DFT results

- Y$_4$O$_4$Se$_3$ (No. 38): r2SCAN shifted to the HSE06 gap calculated offset of the absorption onset above the band gap 0.29 eV, absorption threshold for vertical transitions at α = 10 μm⁻¹ 2.39 eV, direct contribution to the absorption coefficient at 589 nm 0.00 per μm, theoretical maximum power conversion efficiency of a 0.5 μm thick solar cell from direct absorption 14.2 %